When a (10-10) film of Y2RhGa3 (about 14 Å thick (on the ordered crystal's own axes)) is calculated with HSEsol, the calculated band gap is 0.00 eV.